First-principles data

Formula  Method  Remark  Result
hexagonal Hf(0001)/NaCl-type ThP(100)  r2SCAN+rVV10  -  work of separation W_sep 2.41 J/m2; minimum atom–atom distance between film and substrate 2.62 angstrom; Φ(Hf) − Φ(ThP) 1.78 eV
orthorhombic AgCu2PS4(110)/chalcopyrite MgGeP2(100)  r2SCAN+rVV10  -  work of separation W_sep 0.50 J/m2; minimum atom–atom distance between film and substrate 2.14 angstrom; interface dipole potential -0.30 eV
orthorhombic AgCuS(010)/cubic CdS(110)  r2SCAN+rVV10  -  work of separation W_sep 0.37 J/m2; minimum atom–atom distance between film and substrate 2.14 angstrom; interface dipole potential 0.86 eV
hexagonal VP(10-10)/A15 W(100)  r2SCAN+rVV10  -  work of separation W_sep 4.21 J/m2; minimum atom–atom distance between film and substrate 2.36 angstrom; Φ(VP) − Φ(W) -0.30 eV
α-Ta(110)/hexagonal SrCuAs(11-20)  r2SCAN+rVV10  this method failed a lab check: work of separation  work of separation W_sep 2.50 J/m2
cubic Ba3SnO(100)/anti-ThCr2Si2-type Gd2BiO2(001)  r2SCAN+rVV10  -  work of separation W_sep 1.81 J/m2; minimum atom–atom distance between film and substrate 3.42 angstrom; Φ(Ba3SnO) − Φ(Gd2BiO2) -2.44 eV
skutterudite IrAs3(110)/cubic TiPtGe(110)  r2SCAN+rVV10  -  work of separation W_sep 2.88 J/m2; minimum atom–atom distance between film and substrate 2.50 angstrom; interface dipole potential 0.08 eV
orthorhombic Pd3S(110)/cubic GaN(110)  r2SCAN+rVV10  this method failed a lab check: work of separation  work of separation W_sep 2.03 J/m2
Pb(111) on a SrO-terminated SrTiO3(001) (cubic perovskite structure) substrate  r2SCAN+rVV10  this method failed a lab check: a work of adhesion's change between two substrates  work of separation W_sep 0.51 J/m2; metal–substrate work of adhesion Wa (not exceeding 2σ_metal) 0.51 J/m2; equilibrium contact angle 84 degrees
Pnma SrCaGe(100) on Fm-3m SrS(100)  r2SCAN+rVV10  -  work of separation W_sep 0.66 J/m2; minimum atom–atom distance between film and substrate 2.79 angstrom; interface dipole potential 0.24 eV
W(110) on a ZrO2(110) (polar orthorhombic hafnia structure) substrate  r2SCAN+rVV10  this method failed a lab check: a work of adhesion's change between two substrates  work of separation W_sep 1.99 J/m2; metal–substrate work of adhesion Wa (not exceeding 2σ_metal) 1.99 J/m2; equilibrium contact angle 119 degrees
NiAl(110) on a Li2O(110) (antifluorite structure) substrate  r2SCAN+rVV10  this method failed a lab check: a work of adhesion's change between two substrates  work of separation W_sep 1.25 J/m2; metal–substrate work of adhesion Wa (not exceeding 2σ_metal) 1.25 J/m2; equilibrium contact angle 112 degrees
tetragonal LaOCl(001)/L-Mg2NF(001)  r2SCAN+rVV10  -  work of separation W_sep 0.61 J/m2; minimum atom–atom distance between film and substrate 2.77 angstrom; interface dipole potential 0.92 eV
SnSe(100) (Pnma)/trigonal SiO2(10-10)  r2SCAN+rVV10  -  work of separation W_sep 0.77 J/m2; minimum atom–atom distance between film and substrate 2.05 angstrom; interface dipole potential -0.96 eV
cubic Ni3Ge(110)/tetragonal CdZnTe2(112) [zincblende (110)]  r2SCAN+rVV10  this method failed a lab check: work of separation  work of separation W_sep 2.00 J/m2
orthorhombic Rb2PtS2(011)/trigonal Te(10-10)  r2SCAN+rVV10  -  work of separation W_sep 0.41 J/m2; minimum atom–atom distance between film and substrate 3.18 angstrom; interface dipole potential -1.70 eV
Sb(0001) on a ZnF2(100) (rutile structure) substrate  r2SCAN+rVV10  this method failed a lab check: a work of adhesion's change between two substrates  work of separation W_sep 0.22 J/m2; metal–substrate work of adhesion Wa (not exceeding 2σ_metal) 0.22 J/m2; equilibrium contact angle 105 degrees
cubic Ba2MgWO6(110)/cubic La2O3(110)  r2SCAN+rVV10  -  work of separation W_sep 1.24 J/m2; minimum atom–atom distance between film and substrate 2.01 angstrom; interface dipole potential 1.13 eV
H-phase Ti2AlN(0001)/monoclinic La2SiO5(010)  r2SCAN+rVV10  this method failed a lab check: work of separation  work of separation W_sep 1.49 J/m2
Ru(0001) on a Si-terminated V3Si(111) (A15 structure) substrate  r2SCAN+rVV10  this method failed its lab check  work of separation W_sep 4.74 J/m2; metal–substrate work of adhesion Wa (not exceeding 2σ_metal) 4.74 J/m2; equilibrium contact angle 62 degrees
orthorhombic In4Te3(010)/cubic FeSi(110)  r2SCAN+rVV10  -  work of separation W_sep 1.14 J/m2; minimum atom–atom distance between film and substrate 2.54 angstrom; interface dipole potential -0.89 eV
NiAl(110) on a Sn-terminated SrSnO3(010) (orthorhombic perovskite structure) substrate  r2SCAN+rVV10  this method failed its lab check  work of separation W_sep 2.09 J/m2; metal–substrate work of adhesion Wa (not exceeding 2σ_metal) 2.09 J/m2; equilibrium contact angle 87 degrees
Fe(110) on TaN-ended TaN(11−21) (ε-TaN structure)  r2SCAN+rVV10  -  work of separation W_sep 3.51 J/m2; metal–substrate work of adhesion Wa (not exceeding 2σ_metal) 3.51 J/m2; equilibrium contact angle 76 degrees; separation between the metal and substrate slabs 1.99 angstrom
C49 ZrSi2(001)/trigonal SiTe2(01-11)  r2SCAN+rVV10  -  work of separation W_sep 1.65 J/m2; minimum atom–atom distance between film and substrate 2.49 angstrom; Φ(ZrSi2) − Φ(SiTe2) -0.31 eV
orthorhombic Nb3B4(001)/face-centered cubic Pd(110)  r2SCAN+rVV10  -  work of separation W_sep 4.93 J/m2; minimum atom–atom distance between film and substrate 2.21 angstrom; Φ(Nb3B4) − Φ(Pd) -0.96 eV
R-3c TeO3(10-11) on P2/c ZnWO4(010)  r2SCAN+rVV10  -  work of separation W_sep 1.03 J/m2; minimum atom–atom distance between film and substrate 1.93 angstrom; interface dipole potential 1.87 eV
I4/mcm CuAl2(101) on Pnma YScO3(001)  r2SCAN+rVV10  this method failed a lab check: work of separation  work of separation W_sep 1.81 J/m2
SiO2(001) (I-42d)/rhombohedral NaScO2(10-14)  r2SCAN+rVV10  -  work of separation W_sep 1.33 J/m2; minimum atom–atom distance between film and substrate 1.62 angstrom; interface dipole potential 3.68 eV
P-62m Pd2Ge(10-10) on P-4m2 AlInP2(100) [zincblende (110)]  r2SCAN+rVV10  this method failed a lab check: work of separation  work of separation W_sep 1.81 J/m2
Au(111) on MgSiN2(100) (β-NaFeO2 structure)  r2SCAN+rVV10  this method failed its lab check  work of separation W_sep 1.42 J/m2; metal–substrate work of adhesion Wa (not exceeding 2σ_metal) 1.42 J/m2; equilibrium contact angle 81 degrees
Cu3Au-type HfIr3(100)/stannite-type Ag2ZnSnS4(001)  r2SCAN+rVV10  this method failed a lab check: work of separation  work of separation W_sep 2.60 J/m2
GaSe(0001) (P63/mmc)/tetragonal MgF2(110)  r2SCAN+rVV10  -  work of separation W_sep 0.24 J/m2; minimum atom–atom distance between film and substrate 3.04 angstrom; interface dipole potential -0.10 eV